clean (101) surface of anatase TiO<sub>2</sub>, etch step HF(g) → F (on 1 Ti) + H (on 1 O) (HF splitting its H-F bond, starting over Ti and O), in-plane supercell area: 1.16 nm2 / rev-vdW-DF2//r²SCAN+rVV10 (remark: not checked against measurements) / initial-state adsorption energy E<sub>ads</sub> (negative values indicate binding) -0.57 eV / product energy with respect to the separated reactants -1.03 eV
Al<sub>2</sub>O<sub>3</sub> (amorphous, 7.2 surface OH per nm²), Cl atom (bonded to Zr; one of 3 alike) of intact adsorbed ZrCl4, surface coverage 0.90 nm⁻² / r²SCAN ΔSCF on r²SCAN+rVV10 geometries (remark: its lab check passed, but had no case like this; one small patch, and a learned potential made the glass; the surface is metastable, as it has a lower form; a bond of the surface opens) / chlorine 2p3/2 ionisation energy referred to the adsorbate-free surface's vacuum level after calibration against a single measured line 203.05 eV
a 4-layer stack of H-MoTe2 in AbA BcB CbC BaB stacking, sites lettered from the bottom, anions in capitals / r²SCAN+rVV10 / lattice parameter fixed to that of the isolated monolayer 3.536 Å
monoclinic HfO<sub>2</sub> in P2<sub>1</sub>/c, no. 14, Hf vacancy (VHf), total spin moment of 1 μB in the -1 charge state and 0 μB in the -2 charge state, with a metastable structure in the -1 charge state / r²SCAN (remark: one charge is never the lowest (negative U); from an extrapolated curve; such barriers missed their lab check, and real ones can be far lower) / electron capture barrier from Marcus theory (initial charge state -1) 0.81 eV
aqueous conversion of [Ba(HO2)(H2O)8]⁺ (capped square antiprismatic, singlet, ligand bound by 1 O, protonated at O) to [Ba(HO2)(H2O)7]⁺ (square antiprismatic, singlet, ligand bound by 1 O, protonated at O), balanced by liquid water; ligand, in any protonation state: peroxide / PBE0-D3(BJ)/SMD//B3LYP-D4 with no outer waters (remark: not checked against measurements) / standard Gibbs energy difference (products − reactants) at 25 °C -4.1 kJ/mol
the gas-phase reaction CoCp(CO)(PF3) → CoCp(CO) + PF3 / r²SCAN-D4//PBE0-D3(BJ) (remark: this method missed its lab check) / bond-breaking enthalpy at 298 K 171.5 kJ/mol
gas-phase dipolar dissociation e⁻ + FeF(CO) → FeF⁻ + CO⁺ + e⁻ / B2GP-PLYP-D3(BJ)//ωB97X-D3(BJ) (remark: not checked against measurements; spin-contaminated) / thermochemical threshold at 0 K 14.18 eV
InGaZnO<sub>4</sub> in the amorphous phase, O atom (bonded to 1 In and 2 Ga; 3.81 Å from the defect) at an O vacancy holding two H (charge 0; as one H on metal and a hydroxyl; the missing O was bonded to 3 In; nearest metals In at 2.0 Å, In at 2.1 Å, In at 2.3 Å, Zn at 3.0 Å and Zn at 3.2 Å) / r²SCAN (remark: not checked against measurements; a learned potential made the glass; it may ionize in a larger cell; includes a lasting rearrangement of the glass; with the core hole its sign may differ) / initial-state contribution to the O 1s binding energy shift from the average over O atoms in the defect-free film 0.28 eV / initial-state O 1s core-level shift (CLS) from the same atom's binding energy in the pristine structure -0.04 eV
SiO<sub>2</sub>/4H-SiC (polar faces), Si atom (bonded to 1 H at 1.48 Å and 3 C at 1.86 to 1.88 Å; bonded to the added H; 0.9 Å into the 4H-SiC from the interface at the Si face (0001) of 4H-SiC) at interstitial H (charge 0; spin moment 1 μB; 0.6 Å into the amorphous SiO2 from the interface at the Si face (0001) of 4H-SiC) in a stack / HSE06 ΔSCF (remark: atoms' shifts narrowly missed their lab check; one small model of the interface; the mean of any spin-split line; the frozen core made Si's shifts 12% too large in test molecules) / change in the same atom's Si 2p binding energy on introducing the defect -0.24 eV
bare Mo(110) surface, MoCl5 adsorbed on a full inhibitor layer of trimethoxy(phenyl)silane (bound by SiPh(OMe)3 → SiC9H13O3* + ½ H2; 1.3 per nm²), less one molecule per cell,, 1.54 nm² periodic slab model / transition-state theory on r²SCAN+rVV10 (remark: not checked against measurements; a better pose may have been missed; the adsorbed precursor is ionized, so this holds only at about one per cell; with estimated vibrations) / Arrhenius E<sub>des</sub> for intact molecular desorption at 400 °C 1.18 eV / log10(A<sub>des</sub> / s⁻¹) for molecular desorption at 400 °C 16.8 / lg(k<sub>des</sub>/s⁻¹), molecular desorption, T = 250 °C 5.5 / lg(k<sub>des</sub>/s⁻¹), molecular desorption, T = 400 °C 8.0 / lg(k<sub>des</sub>/s⁻¹), molecular desorption, T = 550 °C 9.6
gas-phase reaction Cr(iPr-amd)3 + H2O → Cr(OH)(iPr-amd)2 + HiPr-amd, iPr-amd: N,N'-diisopropylacetamidinato / ωB97M-V//PBE0-D3(BJ) (remark: not checked against measurements; the saddle lies below the separated products; the barrier from the reactants' complex may be much higher) / ΔH^‡ at 298 K for one step, referenced to isolated reactants 60.9 kJ/mol / Gibbs free energy of activation at 298 K and 1 bar (one step, relative to separated reactants) 112 kJ/mol / Gibbs free energy of activation at 500 K and 1 bar (one step, relative to separated reactants) 146 kJ/mol / Gibbs free energy of activation at 700 K and 1 bar (one step, relative to separated reactants) 180 kJ/mol
Cu, diffusion of the Cr<sub>Cu</sub>-V<sub>Cu</sub> complex, path: the lowest for long-range travel / PBEsol (remark: a rival form or path lies close; this method missed its lab check) / migration energy E<sub>m</sub> at ΔV/V<sub>0</sub> = -1.5% (hydrostatic) 0.762 eV / migration energy E<sub>m</sub> at ΔV/V<sub>0</sub> = +1.5% (hydrostatic) 0.713 eV / lowest migration barrier over all orientations under -2% biaxial strain in the (111) plane 0.776 eV / lowest migration barrier over all orientations under +2% biaxial strain in the (111) plane 0.707 eV / minimum hopping barrier among orientations at ε = -1% under uniaxial stress σ ∥ [100] 0.707 eV / minimum hopping barrier among orientations at ε = +1% under uniaxial stress σ ∥ [100] 0.686 eV
Si in Fd-3m, no. 227, (111) cleavage through a layer of interstitial Li, 1 Li per 4 primitive in-plane unit cells (planar density 1.95 × 10¹⁴ cm⁻²), electrically neutral cell, fracture plane between layers initially 2.36 Å apart / r²SCAN (remark: on a k-mesh that may miss the band edges) / calculated band-gap energy at an unrelaxed cleavage opening of 0.25 Å 0.00 eV / calculated band-gap energy at an unrelaxed cleavage opening of 0.45 Å 0.00 eV / calculated band-gap energy at an unrelaxed cleavage opening of 0.52 Å 0.00 eV / calculated band-gap energy at an unrelaxed cleavage opening of 0.65 Å 0.00 eV / calculated band-gap energy at an unrelaxed cleavage opening of 0.9 Å 0.00 eV / calculated band-gap energy at an unrelaxed cleavage opening of 1.4 Å 0.00 eV
interstitial Al atom in phosphosilicate glass with P/Si ratio 1/8, q = +1, E<sub>F</sub> = E<sub>g</sub>/2 above the VBM, average of the lowest-energy sites of all cells / PBEsol on r²SCAN geometries (remark: not checked against measurements; the glass is a bond-switching model) / solution energy relative to bulk Al -1.43 eV / solution energy relative to an isolated Al atom -5.23 eV
GaAs in F-43m, no. 216, Cd_Ga at the (111) intrinsic stacking fault, in the q = -1 charge state / HSE06 on r²SCAN geometries (VASP) (remark: not checked against measurements; uncertain by about 0.005 eV from the potential step across the fault) / dopant segregation energy at the site closest to the fault plane, taken from the side of the polar fault with the lower dopant energy, negative values meaning segregation is favored -0.034 eV
α-cristobalite SiO<sub>2</sub>(101) with 4.9 single Si-OH groups per nm², reaction O-H* + HfCp(NMe2)3 → O-Hf(C5H5)(NMe2)2* + HNMe2 (first ligand exchange), 1.63 nm² simulation cell / HSE06-D3(BJ)//r²SCAN+rVV10 (remark: r2SCAN+rVV10 missed its lab check on barriers; a lower path may exist) / activation energy from the adsorbed state 0.10 eV / relative energy of the transition state (zero = separated reactants) -1.07 eV / barrier for the back reaction of the adsorbed products 1.19 eV / max(E<sub>j</sub> − E<sub>i</sub>) over all states i and later states j of the reaction path, including the desorbed state 0.58 eV
Al(N(CH<sub>3</sub>)<sub>2</sub>)3Br* → Al(N(CH<sub>3</sub>)<sub>2</sub>)3* + Br* on the Al-terminated Al<sub>3</sub>Ta(110) surface / rev-vdW-DF2 (remark: this method missed its lab check) / activation energy from the adsorbed reactant 0.67 eV
Ru_4/ZnO(10-10) (wurtzite, bare surface), prior to any reaction with the substrate / rev-vdW-DF2 (remark: the same calculation in r2SCAN+rVV10 missed its lab check; its magnetic state differs between methods) / energy of the heaped or upright form less the flat-lying form 0.49 eV
β-Si<sub>3</sub>N<sub>4</sub>, N vacancy (VN), nitrogen site having 3 silicon neighbours, mean distance 1.74 Å, excess of spin-up over spin-down worth 1 μB at charge 0 and 0 μB at charge -1, charge 0 relaxed to a metastable form / HSE06 / (-/0) CTL above the VBM 2.96 eV / (-/0) CTL below the CBM 2.81 eV
breaking of the Si-N bond by OH⁻(aq) in SiN_x modeled as the cluster Si(NH<sub>2</sub>)F<sub>2</sub>-NH<sub>2</sub>, associative pathway, 3 additional explicit waters, etchant concentration 1 mol/L / LC-ωPBE-D3(BJ)/SMD//B3LYP-D4 (remark: this method missed its lab check) / relative Gibbs energy of the pre-reactive complex (25 °C, separated reactants as zero) 38.6 kJ/mol / activation free energy ΔG‡ from the isolated reactants to TS1 at 25 °C (H transfer with formation of the Si-O bond) 48.5 kJ/mol / Gibbs free energy at 25 °C of adduct intermediate Int1 referenced to the infinitely separated reactants -32.5 kJ/mol / G<sub>rel</sub> of the 2nd TS (H transfer, 25 °C, reference: reactants at infinite separation) -13.8 kJ/mol / G(INT2, adduct) − G(separated reactants) at 25 °C -21.2 kJ/mol / ΔG‡ for Si-N cleavage with H transfer via TS3 measured from the separated reactants at 25 °C -8.9 kJ/mol
isolated neutral O–Ga atom pair, lowest unrestricted SCF solution located / scalar-relativistic r²SCAN / net unpaired electron count at an internuclear distance of 0.125 Å 1 / net unpaired electron count at an internuclear distance of 0.15 Å 1 / net unpaired electron count at an internuclear distance of 0.2 Å 1 / net unpaired electron count at an internuclear distance of 0.25 Å 1 / net unpaired electron count at an internuclear distance of 0.3 Å 1 / net unpaired electron count at an internuclear distance of 0.35 Å 1
amorphous In-Ga-Zn oxide (In:Ga:Zn = 1:1:2), Zn atom (neighbours O at 1.90, 2.04, 2.08, 2.12 and 2.19 Å; nearest metal Ga at 2.73 Å), defect-free, quenched sample 4 / LAK ΔSCF on r²SCAN geometries (remark: not checked against measurements; a learned potential made the glass) / E<sub>B</sub>(Zn 2p) − ⟨E<sub>B</sub>(Zn 2p, defect-free film)⟩ -0.12 eV
amorphous In-Ga oxide (In:Ga = 1:5), Ga atom (bonded to 5 O at 1.84 to 2.10 Å), defect-free, quenched sample 1 / r²SCAN with semicore states (remark: such values missed their lab check; a learned potential made the glass) / ⁷¹Ga quadrupolar coupling constant C_Q -18.4 MHz
non-crystalline In–Ga–Zn oxide with [In]:[Ga]:[Zn] = 3:1:1, H atom (neighbours Zn at 1.73 Å (which has 3 O), In at 1.90 Å (5 O); nearest O at 2.74 and 2.83 Å) at an O vacancy holding one H (charge 0; as H on metal; the missing O was bonded to 3 In; nearest metals In at 1.9 Å, In at 2.1 Å, In at 2.5 Å, Zn at 2.6 Å and In at 3.6 Å) / LAK on r²SCAN geometries (remark: not checked against measurements; a learned potential made the glass; this form is never the stable one in HSE06) / A<sub>iso</sub>(¹H) 117 MHz / ¹H hyperfine interaction along the principal axis of weakest coupling 113 MHz / ¹H HFCC (intermediate-magnitude principal component) 115 MHz / largest-magnitude principal value of the ¹H hyperfine tensor 123 MHz
Cl on S's site in free-standing monolayer MoS2 (2H) under 4% biaxial tension / HSE06 (remark: depends on the cell's size; not checked against measurements) / E<sub>f</sub> (q = 0) relative to Cl<sub>2</sub> gas and α-S 1.00 eV
atomic I adsorbed on Si-terminated tetragonal MoSi2(112) precovered with 19.4 Mo per nm², 1.24 nm² cell / optB88-vdW//rev-vdW-DF2 (remark: the same calculation in rev-vdW-DF2 missed its lab check on clean surfaces; the surface itself rearranges; the layer rearranges into a lower form than its reference) / surface binding energy of the adsorbate, E<sub>b</sub> (negative if bound) -4.26 eV / adsorption energy relative to that on the clean surface (positive = destabilized) -1.53 eV
Si substituting for Al at the (211) twin boundary in θ-CuAl2, substituting on the most compressed Al site, one solute atom per 0.74 nm² / r²SCAN (remark: not checked against measurements) / ΔE<sub>seg</sub> from a substitutional site in bulk CuAl<sub>2</sub> (negative = attractive) -0.09 eV
gaseous MoCl2(CO)3⁻, doublet, anion of: tricarbonyldichloromolybdenum / ωB97X-D3(BJ) / spin population (Hirshfeld) of each chlorine atom 0.07 / lowest Hirshfeld ligand spin population ρ<sub>s</sub>(CO) 0.04 / max Hirshfeld ρ<sub>spin</sub> on one CO ligand 0.16
amorphous In-Zn oxide (In:Zn = 1:1), In atom (bonded to 6 O; 2.47 Å from the defect) at interstitial H (charge -1; as a hydroxyl; nearest metals Zn at 2.3 Å, In at 2.5 Å, In at 2.6 Å, In at 2.8 Å and In at 2.8 Å) / LAK on r²SCAN geometries (remark: such values missed their lab check, which had only other elements; a learned potential made the glass; metals trap two of the electrons, and in HSE06 such forms are almost never as stable as charge +1; includes a lasting rearrangement of the glass; the sign means little, as η is near 1) / C_Q(¹¹⁵In) 154 MHz
bixbyite In2O3 in Ia-3, Si on In's site next to interstitial H, charge +2, C1 symmetry, local vibrational mode: the 7th highest of 7, mainly a stretch of O-Si / r²SCAN / fractional contribution to the mode's kinetic energy from the larger contributor of 2 oxygen atoms 1.69 Å from the defect's silicon 0.38 / fractional contribution to the mode's kinetic energy from the smaller contributor of 2 oxygen atoms 1.69 Å from the defect's silicon 0.22 / proportion of the vibrational mode's kinetic energy localised on the silicon of the defect 0.22 / squared amplitude of the normalised mass-weighted eigenvector on one O atom at a distance of 1.67 Å from the defect Si 0.07 / tilt of the defect Si atom's oscillation direction away from ⟨100⟩ 22 degrees
the reaction RhO(MeCp)* → RhO* + (MeCp)* on Rh(211) / rev-vdW-DF2 (remark: this method missed its lab check) / activation energy from the adsorbed reactant 0.83 eV
gas-phase reaction Ga(CH2SiMe3)Cl2 → GaCl2 + CH2SiMe3 / a collision-limit estimate on ωB97M-V//PBE0-D3(BJ) (remark: not checked against measurements) / log₁₀ of the upper-bound high-pressure-limit rate coefficient in s⁻¹ at 200 °C -15.9 / log₁₀ of the upper-bound high-pressure-limit rate coefficient in s⁻¹ at 300 °C -9.6 / log₁₀ of the upper-bound high-pressure-limit rate coefficient in s⁻¹ at 400 °C -5.3